Simulation summary

Crystal; Space group; Case; Theory; Remark; Result
orthorhombic molybdenum hemicarbide; Pbcn; Re impurity, rich limits from the elemental reference phases or the onset of spontaneous vacancy formation, neglecting secondary compound phases; optB86b-vdW on r²SCAN geometries; not checked against measurements; "Mo-rich equilibrium activation enthalpy of interstitial diffusion, with its most stable site as the zero of energy 6.07 eV; C-rich equilibrium activation enthalpy of interstitial diffusion, with its most stable site as the zero of energy 6.35 eV"
hexagonal titanium diboride; P6/mmm; Ga impurity, rich limits from the elemental reference phases or the onset of spontaneous vacancy formation, neglecting secondary compound phases; PBEsol on r²SCAN geometries; "not checked against measurements; may not be converged with the cell's size; this route is in doubt"; "Ti-rich equilibrium activation enthalpy of interstitial diffusion, with its most stable site as the zero of energy 9.57 eV; B-rich equilibrium activation enthalpy of interstitial diffusion, with its most stable site as the zero of energy 9.87 eV"
trigonal ditantalum carbide; P-3m1; Os impurity, rich limits from the elemental reference phases or the onset of spontaneous vacancy formation, neglecting secondary compound phases; DFT-r2SCAN; "not checked against measurements; a lower, disordered structure isn't counted; this route is in doubt"; "Ta-rich equilibrium activation enthalpy of interstitial diffusion, with its most stable site as the zero of energy 7.83 eV; C-rich equilibrium activation enthalpy of interstitial diffusion, with its most stable site as the zero of energy 8.93 eV"
ZrSi2; Cmcm; dissolved Sb, rich limits set by the pure elements or spontaneous vacancies, ignoring other compounds; RPBE on r²SCAN geometries; not checked against measurements; "Zr-rich equilibrium activation enthalpy of interstitial diffusion, with its most stable site as the zero of energy 6.04 eV; Si-rich equilibrium activation enthalpy of interstitial diffusion, with its most stable site as the zero of energy 5.22 eV"
cubic nickel disilicide; Fm-3m; Ga impurity, rich limits from the elemental reference phases or the onset of spontaneous vacancy formation, neglecting secondary compound phases; PBEsol on r²SCAN geometries; not checked against measurements; "Ni-rich equilibrium activation enthalpy of interstitial diffusion, with its most stable site as the zero of energy 5.81 eV; Si-rich equilibrium activation enthalpy of interstitial diffusion, with its most stable site as the zero of energy 5.13 eV"
tetragonal dititanium nitride; P42/mnm; Zn impurity, rich limits from the elemental reference phases or the onset of spontaneous vacancy formation, neglecting secondary compound phases; optB86b-vdW on r²SCAN geometries; not checked against measurements; "Ti-rich equilibrium activation enthalpy of interstitial diffusion, with its most stable site as the zero of energy 0.65 eV; N-rich equilibrium activation enthalpy of interstitial diffusion, with its most stable site as the zero of energy 2.80 eV"
cubic trimolybdenum silicide; Pm-3n; Ni impurity, rich limits from the elemental reference phases or the onset of spontaneous vacancy formation, neglecting secondary compound phases; optB86b-vdW on r²SCAN geometries; not checked against measurements; "Mo-rich equilibrium activation enthalpy of interstitial diffusion, with its most stable site as the zero of energy 5.14 eV; Si-rich equilibrium activation enthalpy of interstitial diffusion, with its most stable site as the zero of energy 4.17 eV"
cubic hafnium(III) nitride; Fm-3m; Rh impurity, rich limits from the elemental reference phases or the onset of spontaneous vacancy formation, neglecting secondary compound phases; DFT-r2SCAN; not checked against measurements; "Hf-rich equilibrium activation enthalpy of interstitial diffusion, with its most stable site as the zero of energy 6.27 eV; N-rich equilibrium activation enthalpy of interstitial diffusion, with its most stable site as the zero of energy 6.95 eV"